aqueous cleavage of the Ge-S bond of Ge(OH)3-SGeH3 (a cluster model of sulfur-passivated germanium) by HF2⁻, 3 further explicit waters, etchant at 1 mol/L, associative path by r2SCAN-D4/SMD//B3LYP-D4 (remark: this method missed its lab check) => Gibbs free energy barrier at 25 °C (largest rise from the reactants or any preceding minimum) 54.3 kJ mol⁻¹, per-bond log10 TST rate (rate in s⁻¹) for 1 M etchant at T = 25 °C 3.3
F-terminated Si(100)-(2×1) (one F per dimer atom), etch step (*Ge)(*Si)SiF2 + HF(g) → (*Ge)SiF3 + *SiH (HF breaking the Si-Si back bond; once the site has reacted with 1 F2; Ge in place of one of the site's Si neighbours), 1.18 nm² cell by transition-state theory on RPBE//r2SCAN+rVV10 (remark: r2SCAN+rVV10 missed its lab check on barriers) => base-10 logarithm of the reaction rate in s⁻¹ per unoccupied site, starting from the gaseous reactant at 1 Torr and 25 °C -20.2, base-10 logarithm of the reaction rate in s⁻¹ per unoccupied site, starting from the gaseous reactant at 1 Torr and 250 °C -10.4, base-10 logarithm of the reaction rate in s⁻¹ per unoccupied site, starting from the gaseous reactant at 1 Torr and 600 °C -5.0
a-Al2O3 between molybdenum (110) contacts, O atom (bonded to 3 Al at 1.76 to 1.82 Å; 4.9 Å into the amorphous Al2O3 from the electrode's outer plane) in a stack by PBEsol ΔSCF on r2SCAN geometries (remark: atoms' shifts narrowly missed their lab check; one small model of the interface; the stack has a lower, rebuilt form; the shift's zero is unsure by a few tenths of an eV) => O 1s XPS chemical shift referenced to the average binding energy of amorphous Al2O3 sites 3 to 5.5 Å from the metal 0.58 eV, initial-state O 1s core-level BE shift (zero at the mean line 3–5.5 Å from the metal in amorphous Al2O3) 0.09 eV, core-hole screening contribution to the O 1s shift with respect to the average line in the amorphous Al2O3 between 3 and 5.5 Å from the metal 0.49 eV
interstitial O2 in a-InGaZnO4, charge -1, as a superoxide ion, with O bonded to In at 2.39 Å, and O bonded to In at 2.26 Å, In at 2.44 Å by DFT-r2SCAN (remark: a learned potential made the glass) => O–O bond distance 1.329 angstrom, highest harmonic vibrational frequency of the defect atoms (host fixed) 1155 cm⁻¹, mean QTAIM charge of those O atoms -0.40 e
Cl on O's site in amorphous In-Zn oxide (In:Zn = 2:1), Fermi level at the conduction band minimum, against ½Cl2 and ½O2 by HISS (remark: a learned potential made the glass; not checked against measurements; the sites that gave a value needn't be typical; some sites trap no further electrons; some of its traps are shallow in r2SCAN, and may ionise in a larger cell) => standard deviation of the site-dependent formation energy for the charge state q = -1 0.86 eV
titanium monosilicide (TiSi) [Pnma], randomly distributed Si_Ti substitutional defects, 6.2 per 100 lattice sites, or 12% of the Ti sites by LDA on PBEsol geometries (remark: many defects may have changed form on relaxing) => Fermi-level DOS per atom 0.46 states/(eV atom)
reaction Ni(EtCp)* + H* → Ni* + EtCpH* on Al/Ni-terminated NiAl(110), EtCpH: 1-ethylcyclopentadiene by optB88-vdW//rev-vdW-DF2 (remark: this method puts whole depositions too far uphill) => reaction energy with each species adsorbed separately 1.60 eV
boron interstitial embedded in the layer of an unsupported 2H-MoTe2 monolayer by r2SCAN+rVV10 (remark: not checked against measurements) => q = 0 formation energy w.r.t. α-B 1.43 eV
a 5-layer stack of BN in Ab Bc Ab Bc Cb stacking, sites lettered from the bottom, anions in capitals by r2SCAN+rVV10 (remark: not checked against measurements) => mean electrostatic potential at the atomic positions in layer 2 referenced to that in layer 1 (bottom layer counted first) 139.0 mV, areal density of electrons transferred upward from layer 1 to layer 2 -3.29 ×10¹² cm⁻², mean electrostatic potential at the atomic positions in layer 3 referenced to that in layer 2 (bottom layer counted first) -114.6 mV, areal density of electrons transferred upward from layer 2 to layer 3 3.27 ×10¹² cm⁻², mean electrostatic potential at the atomic positions in layer 4 referenced to that in layer 3 (bottom layer counted first) 117.8 mV, areal density of electrons transferred upward from layer 3 to layer 4 -3.27 ×10¹² cm⁻²
a-SiO2 (1 OH per 6 Si, Si36O75H6 supercell), one N2 molecule, at one cell's bottleneck, centred 0.96 Å from the nearest atom of the undisturbed glass, closest contact N to H 2.12 Å by r2SCAN+rVV10 (remark: the glass is a bond-switching model; the barrier is only a lower bound for its path) => distance covered in the barrier-crossing hop 2.8 angstrom, Δr_max of the glass atoms (initial to final state of the jump) 3.1 angstrom, single-hop migration barrier from the shallower site (coarser settings) 0.11 eV, E_m of that single hop from its lower-energy site (coarser settings) 0.69 eV
ZrO2 glass, one H2 molecule, at one cell's lowest site, centred 2.37 Å from the nearest atom of the undisturbed glass, closest contact H to O 2.31 Å by PBE0-D3(BJ) on r2SCAN+rVV10 geometries (remark: not checked against measurements; a learned potential made the glass; for the intact gas, which may also react with the glass) => solution energy (relative to the free gas, negative if bound) -0.01 eV
near-interface N dangling bond with three Ga back bonds for Si3N4 on polar-oriented Al0.25Ga0.75N, 0.9 Å into the Al0.25Ga0.75N from interface 2, the N face, (000-1), of Al0.25Ga0.75N against Si3N4, total charge 0, reaction: N-H + H′2 → N-H′ + HH′ by r2SCAN+rVV10 (remark: one path at one site in one model; an end point may not be fully relaxed; more than one step, with one saddle converged; not checked against measurements) => relative energy of the transition structure (zero: neutral passivated defect alone + gaseous H2) 1.58 eV
gallium monophosphide (GaP) [F-43m], anti-phase boundary on the (112) plane, after sliding sideways from the ideal structure, mean of two inequivalent boundaries by PBEsol on r2SCAN geometries (remark: not checked against measurements; the two boundaries charge each other, so it depends on their spacing) => planar fault energy 758 mJ/m²
gaseous Cu(acac)(CNMe), name: (acetylacetonato)(methyl isocyanide)copper by ωB97X-D3(BJ) => copper–oxygen distance (centre to ligand) 1.976 angstrom, copper–carbon distance (centre to ligand) 1.847 angstrom, smallest C–Cu–O bond angle 132 °, maximum bond angle θ(C-Cu-O) 133 °, O–Cu–O angle 95 °
gas-phase reaction V(OiPr)4 → VH(OiPr)3 + Me2CO by transition-state theory on ωB97M(2)//PBE0-D3(BJ) (remark: not checked against measurements; the saddle lies below the separated products) => base-10 logarithm of the high-pressure limiting rate constant (in s⁻¹) at 200 °C -6.8, base-10 logarithm of the high-pressure limiting rate constant (in s⁻¹) at 300 °C -3.2, base-10 logarithm of the high-pressure limiting rate constant (in s⁻¹) at 400 °C -0.6
the gas-phase dissociative ionization e⁻ + ZnFI → ZnF + I⁺ + 2 e⁻ by r2SCAN-D4//ωB97X-D3(BJ) (remark: not checked against measurements) => thermochemical onset at 0 K 13.61 eV
the gas-phase reaction Al(iBu)3 + H2O → Al(iBu)2(OH) + isobutane by transition-state theory on CCSD(T)//PBE0-D3(BJ) (remark: not checked against measurements; the reactants first form a complex; the barrier from the reactants' complex may be much higher) => log10 of the pseudo-first-order rate constant in s⁻¹ at 100 Pa of co-reactant and 200 °C 3.3, log10 of the pseudo-first-order rate constant in s⁻¹ at 100 Pa of co-reactant and 300 °C 3.2, log10 of the pseudo-first-order rate constant in s⁻¹ at 100 Pa of co-reactant and 400 °C 3.1
aqueous-phase [Cu(CH4N2S)(H2O)3]+, distorted tetrahedral, singlet, ligand bound by 1 S; ligand, in any protonation state: thiourea by ωB97M-V/SMD//B3LYP-D4 with no outer waters => Wiberg bond index between Cu and the ligand S atom 0.34, smallest WBI between Cu and a coordinated water molecule 0.07, largest Cu–water Wiberg bond order 0.10
pair of neutral Al and W atoms in vacuum, lowest electronic state found, head-on collision, by centre-of-mass energy by scalar-relativistic r2SCAN (remark: not checked against measurements) => distance of closest approach at 300 eV 0.782 angstrom, distance of closest approach at 1000 eV 0.552 angstrom, distance of closest approach at 3000 eV 0.3838 angstrom
(101) surface of α-cristobalite SiO2 with a single-silanol density of 4.9 nm⁻², etch step (*O)3Sn(OH) + HCl(g) → (*O)3SnCl + H2O(g) (HCl replacing OH; Sn in place of the reacting Si atom), 1.63 nm² cell by HSE06-D3(BJ)//r2SCAN+rVV10 (remark: the saddle covers only a later part of the step) => calculated band gap of the thin slab at the transition state, including surface states 5.62 eV
gas-phase reaction TiF4 + NH3 → TiF3(NH2) + HF by CCSD(T)//PBE0-D3(BJ) (remark: not checked against measurements) => ΔH_298K for the reaction 84.9 kJ mol⁻¹
gas-phase dissociative ionization e⁻ + ZrCpBr3 → ZrBr3⁺ + Cp + 2 e⁻ by PBE0-D3(BJ)//ωB97X-D3(BJ) (remark: not checked against measurements) => thermochemical onset at 0 K 11.83 eV
tetragonal (P42/nmc) Hf0.5Zr0.5O2 with Gd on 3.12% of the cation sites, Ga on 3.12% of the cation sites and compensating vacancies on 1.56% of the O sites, stress-free, one quasi-random Hf15Zr15GdGaO63 cell by DFT-HSE06 (remark: the same calculation in r2SCAN+rVV10 missed its lab check; the tetragonal cell is distorted, and is tetragonal only on average) => ⟨ε^S⟩, static relative permittivity 48.3, smallest principal static relative permittivity, strain-clamped 19.2, intermediate principal component of the static permittivity tensor (clamped) 41.9, highest principal static relative permittivity at constant strain 83.9
bare (0001) face of ruthenium, tetrakis(dimethylamido)hafnium adsorbed on a full inhibitor layer of 1-hexyne (bound by BuCCH → C6H9* + ½ H2; 6.3 per nm²), 1.57 nm² cell, gas at 10 Pa by transition-state theory on optB88-vdW//r2SCAN+rVV10 (remark: not checked against measurements; with estimated vibrations) => log10 of the equilibrium fractional coverage of the molecular (non-dissociated) precursor state at 250 °C, ignoring its reactions -8.3